DFT results

At the HISS level, C_i near the SiO2/4H-SiC(11-20) interface (in a-SiO2, 2.2 Å from interface 1, bonded to 1 O + 1 Si for q = +2 and 1 O + 2 Si for q = -2) (remark: one site in one model; includes a wider rearrangement of the stack; the defect moves or rebonds away from this site; the same calculation in HSE06 missed its lab check) shows a U_eff (q = +1) of 0.53 eV.
At the HISS level, oxygen vacancy (V_O) close to the interface between amorphous Al2O3 and amorphous In3GaZn2O8 (3.2 Å from interface 1 in a-Al2O3, coordinated by 3 Al) (remark: one site in one model; not converged with the cell's size; a lower structure may be missing; the same calculation in HSE06 missed its lab check) shows a U_eff (q = +1) of -1.75 eV.
At the r2SCAN level, a single N-for-O substitution in an amorphous InGaZnO4 model obtained by cooling at 3 K ps⁻¹ (at an O site with original In–O bond lengths of 2.06, 2.09 and 2.10 Å) (remark: a learned potential made the glass; not checked against measurements, and a related check on crystals missed; a single hole may be bound too weakly; one site in one model) shows an effective two-electron correlation energy (U_eff) of 0.98 eV.
According to HSE06, interstitial H in the near-interface region of the Al2O3/GaN(0001) system (5.1 Å inside GaN from interface 2, where its N face (000-1) meets Al2O3, charge +1 geometry bonded to 1 N, charge -1 geometry bonded to 3 Ga) (remark: one site in one model; this method missed its lab check) has a U_eff (q = 0) of -1.85 eV.
According to HISS, a Si vacancy defect near the (001) Si/Si3N4 interface (9.3 Å into the Si from interface 2, Si coordination 4) (remark: one site in one model; a nearby site is lower; a lower state of another sort isn't counted; the same calculation in HSE06 missed its lab check) has a U_eff (q = +1) of 0.40 eV.
At the r2SCAN level, self-trapped holes (a peroxide at charge +2) in amorphous In-Ga-Zn oxide (In:Ga:Zn = 1:4:1) (on atoms within a few Å of an O site at the top of the valence band, originally bonded to Ga at 1.90 Å, Zn at 1.91 Å, Zn at 1.98 Å) (remark: a learned potential made the glass; not checked against measurements, and a related check on crystals missed; a single hole may be bound too weakly; one site in one model; includes a lasting rearrangement of the glass; the holes would rather be in the valence band) shows an effective two-electron correlation energy (U_eff) of 0.16 eV.
At the HSE06 level, the N_O defect in a-In-Ga-O (In/Ga = 1/1) (at the oxygen site bound to gallium at 1.88 and 1.90 Å and to indium at 2.18 Å before defect formation) (remark: a learned potential made the glass; not checked against measurements, and a related check on crystals missed; a single hole may be bound too weakly; one site in one model; may include the glass's own relaxation) shows an effective two-electron correlation energy (U_eff) of -0.89 eV.
According to HISS, a Si vacancy defect near the (110) Si/SiO2 interface (2.9 Å into the Si from interface 1, Si coordination 4) (remark: one site in one model; a nearby site is lower; a lower state of another sort isn't counted; the same calculation in HSE06 missed its lab check) has a U_eff (q = 0) of 0.78 eV and a U_eff (q = -1) of 0.49 eV.
According to DD-PBE0, self-trapped holes (a peroxide at charge +2) in amorphous In2O3 (on atoms within a few Å of an O site at the top of the valence band, originally bonded to In at 2.06 Å, In at 2.10 Å, In at 2.12 Å) (remark: a learned potential made the glass; not checked against measurements, and a related check on crystals missed; a single hole may be bound too weakly; one site in one model; includes a lasting rearrangement of the glass) has an effective two-electron correlation energy (U_eff) of -0.01 eV.
According to HSE06, a missing O atom near the interface of noncrystalline Al2O3 with the β-Ga2O3(-201) surface (5.4 Å from interface 2 in a-Al2O3, coordinated by 3 Al) (remark: one site in one model; not converged with the cell's size; a lower structure may be missing; this method missed its lab check) has a U_eff (q = +1) of -0.98 eV.
At the r2SCAN level, a-In-Ga-Zn-O (In:Ga:Zn = 10:1:1) containing an O_i defect (site hosting a peroxide (O₂²⁻) unit at defect charge 0, one O lying 2.09 and 2.24 Å from two In atoms, the other 2.06 Å from Zn and 2.14 Å from In) (remark: a learned potential made the glass; not checked against measurements, and a related check on crystals missed; a single hole may be bound too weakly; one site in one model; a lower form of another sort isn't counted) shows an effective two-electron correlation energy (U_eff) of -0.50 eV.
At the DD-PBE0 level, a-In-Ga-Zn-O (In:Ga:Zn = 3:1:1) containing an O_i defect (site hosting a peroxide (O₂²⁻) unit at defect charge 0, one O lying 2.19 and 2.25 Å from two In atoms, the other 2.05 Å from Zn and 2.23 Å from In) (remark: a learned potential made the glass; not checked against measurements, and a related check on crystals missed; a single hole may be bound too weakly; one site in one model; includes a lasting rearrangement of the glass) shows an effective two-electron correlation energy (U_eff) of -0.82 eV.
According to HSE06, a +2 charged peroxide defect (self-trapped holes) in amorphous indium gallium zinc oxide (In:Ga:Zn = 1:1:4) (within a few Å of an O site at the valence band maximum, originally coordinated to four Zn atoms at 1.93, 1.98, 2.00 and 2.04 Å) (remark: a learned potential made the glass; not checked against measurements, and a related check on crystals missed; a single hole may be bound too weakly; one site in one model; a lower form of another sort isn't counted) has an effective two-electron correlation energy (U_eff) of -0.79 eV.
According to HSE06, O_i in a-In-Zn-O (In:Zn = 2:1) (site with a peroxo group for q = 0, binding Zn (2.08 Å) and two In (2.18, 2.44 Å) through one O, and two In (2.26, 2.27 Å) through the other) (remark: a learned potential made the glass; not checked against measurements, and a related check on crystals missed; a single hole may be bound too weakly; one site in one model; includes a lasting rearrangement of the glass) has an effective two-electron correlation energy (U_eff) of -0.96 eV.
At the HSE06 level, an interstitial O2 molecule in a-InGaO with In:Ga = 1:2 (site by a void, relaxed structure for q = 0: triplet O2, zero metal coordination on each O) (remark: a learned potential made the glass; not checked against measurements, and a related check on crystals missed; one site in one model) shows an effective two-electron correlation energy (U_eff) of 0.85 eV.
According to r2SCAN, the N_O defect in a-In-Ga-O (In/Ga = 2/1) (O site originally coordinated by four In atoms at 2.14, 2.16, 2.20 and 2.38 Å) (remark: a learned potential made the glass; not checked against measurements, and a related check on crystals missed; a single hole may be bound too weakly; one site in one model) has an effective two-electron correlation energy (U_eff) of -0.35 eV.